## amorphous Mo72Si18O10, melt-quenched, atoms at rest
LDA + Kubo-Greenwood on PBEsol geometries results
remark: the same calculation in r2SCAN missed its lab check on glasses; a learned potential made the glass
residual resistivity: 146 μΩ cm

## cubic Rh (Fm-3m), iodine atoms randomly occupying rhodium lattice sites, 2.9 per 100 lattice sites, atoms at rest, averaged over directions
PBEsol + Kubo-Greenwood results
residual resistivity: 12.8 μΩ cm
residual resistivity per defect concentration: 4.4 μΩ cm per % of sites

## NiSi (Pnma), randomly placed Hf atoms on Si sites, 12.0 per 100 lattice sites, or 24% of the Si sites, atoms at rest, averaged over directions
r2SCAN + Kubo-Greenwood on PBEsol geometries results
remark: the lattice partly rebuilt itself on relaxing; a cell changed shape, which a film might not allow; not fully relaxed
residual resistivity: 211 μΩ cm
residual resistivity per defect concentration: 18 μΩ cm per % of sites

## orthorhombic TiSi2 (Fddd), molybdenum atoms randomly occupying titanium lattice sites, 2.9 per 100 lattice sites, or 9% of the Ti sites, atoms at rest, averaged over directions
PBEsol + Kubo-Greenwood results
remark: the extrapolation to zero broadening is over 20% unsure
residual resistivity: 20.8 μΩ cm
residual resistivity per defect concentration: 7.3 μΩ cm per % of sites

## tetragonal CuAl2 (I4/mcm), cobalt atoms randomly occupying copper lattice sites, 11.9 per 100 lattice sites, or 36% of the Cu sites, atoms at rest, averaged over directions
LDA + Kubo-Greenwood on PBEsol geometries results
residual resistivity: 21.1 μΩ cm
residual resistivity per defect concentration: 1.8 μΩ cm per % of sites

## cubic W (Im-3m), rhenium atoms randomly occupying tungsten lattice sites, 25.0 per 100 lattice sites, atoms at rest, averaged over directions
PBEsol + Kubo-Greenwood results
remark: spin-orbit coupling, which is left out, would probably raise it
residual resistivity: 12.7 μΩ cm
residual resistivity per defect concentration: 0.51 μΩ cm per % of sites

## amorphous phase of Ru36Al54N10, melt-quenched, atoms at rest
r2SCAN + Kubo-Greenwood on PBEsol geometries results
remark: this method missed its lab check on glasses; the true value may be far higher, owing to localization; a learned potential made the glass
residual resistivity: 347 μΩ cm

## Ru2Al3 (I4/mmm), antisite disorder, long-range order parameter 0.75, where 1 is ordered and 0 random, begun with parallel moments, atoms at rest, averaged over directions, two spin channels in parallel
r2SCAN + Kubo-Greenwood on PBEsol geometries results
remark: not checked against measurements; spin mixing could raise it; the true value may be far higher, owing to localization; some moments ended antiparallel, which may not be the lowest order; this functional tends to overestimate metals' moments; relaxed without spin
residual resistivity: 324 μΩ cm

## cubic Mo (Im-3m), vanadium atoms randomly occupying molybdenum lattice sites, 6.0 per 100 lattice sites, atoms at rest, averaged over directions
r2SCAN + Kubo-Greenwood on PBEsol geometries results
residual resistivity: 1.5 μΩ cm
residual resistivity per defect concentration: 0.25 μΩ cm per % of sites

## hexagonal Ru (P63/mmc), arsenic atoms randomly occupying ruthenium lattice sites, 3.1 per 100 lattice sites, atoms at rest, averaged over directions
PBEsol + Kubo-Greenwood results
residual resistivity: 26.6 μΩ cm
residual resistivity per defect concentration: 8.5 μΩ cm per % of sites

## amorphous phase of Ti54W36N10, melt-quenched, atoms at rest
LDA + Kubo-Greenwood on PBEsol geometries results
remark: the same calculation in r2SCAN missed its lab check on glasses; a learned potential made the glass
residual resistivity: 140 μΩ cm

## Nb (Im-3m), randomly placed interstitial C atoms, 6.0 per 100 lattice sites, atoms at rest, averaged over directions
r2SCAN + Kubo-Greenwood on PBEsol geometries results
remark: not checked against measurements
residual resistivity: 29.6 μΩ cm
residual resistivity per defect concentration: 4.9 μΩ cm per % of sites

## cubic NiAl (Pm-3m), tin atoms randomly occupying aluminum lattice sites, 6.1 per 100 lattice sites, or 12% of the Al sites, atoms at rest, averaged over directions
PBEsol + Kubo-Greenwood results
residual resistivity: 4.5 μΩ cm
residual resistivity per defect concentration: 0.73 μΩ cm per % of sites

## amorphous Ta72N18O10, melt-quenched, atoms at rest
LDA + Kubo-Greenwood on PBEsol geometries results
remark: the same calculation in r2SCAN missed its lab check on glasses; a learned potential made the glass
residual resistivity: 187 μΩ cm

## cubic PtAl2 (Fm-3m), platinum atoms randomly occupying aluminum lattice sites, 5.8 per 100 lattice sites, or 9% of the Al sites, atoms at rest, averaged over directions
r2SCAN + Kubo-Greenwood on PBEsol geometries results
remark: spin-orbit coupling, which is left out, would probably raise it
residual resistivity: 31.8 μΩ cm
residual resistivity per defect concentration: 5.5 μΩ cm per % of sites

## CoSi2 (Fm-3m), randomly placed In atoms on Si sites, 12.1 per 100 lattice sites, or 18% of the Si sites, atoms at rest, averaged over directions
PBEsol + Kubo-Greenwood results
residual resistivity: 77.2 μΩ cm
residual resistivity per defect concentration: 6.4 μΩ cm per % of sites

## orthorhombic Co2Si (Pnma), randomly distributed Si vacancies, 3.1 per 100 lattice sites, or 9% of the Si sites, begun with parallel moments, atoms at rest, averaged over directions, two spin channels in parallel
PBEsol + Kubo-Greenwood results
remark: may be somewhat high, as the method gives the perfect crystal a resistivity too; spin mixing could raise it; unreliable and perhaps mostly an artifact, as the method gives even the perfect crystal a sizable resistivity; the host has few or slow carriers, so it may be off severalfold; any ferromagnetism of this host is weak, and may not be real
residual resistivity: 90.0 μΩ cm
residual resistivity per defect concentration: 29 μΩ cm per % of sites

## Al3Sc (Pm-3m), randomly placed Cl atoms on Al sites, 12.0 per 100 lattice sites, or 16% of the Al sites, atoms at rest, averaged over directions
r2SCAN + Kubo-Greenwood on PBEsol geometries results
remark: many defects may have changed form on relaxing
residual resistivity: 160 μΩ cm
residual resistivity per defect concentration: 13 μΩ cm per % of sites

## cubic Ir (Fm-3m), sulfur atoms randomly occupying iridium lattice sites, 5.8 per 100 lattice sites, atoms at rest, averaged over directions
PBEsol + Kubo-Greenwood results
remark: not fully relaxed
residual resistivity: 28.3 μΩ cm
residual resistivity per defect concentration: 4.9 μΩ cm per % of sites